DFT results

Within transition-state theory on rev-vdW-DF2//r2SCAN+rVV10, MoOCl4 adsorbed on a full inhibitor layer of acetic acid (bound by AcOH → C2H3O* + O* + ½ H2; 3.9 per nm²), less one molecule per cell, on bare Mo(110) (1.54 nm² cell, gas at 10 Pa) (remark: not checked against measurements; with estimated vibrations) is found to have a base-10 logarithm of the equilibrium fractional coverage of the intact adsorbate at 400 °C, without reactions of 0.0.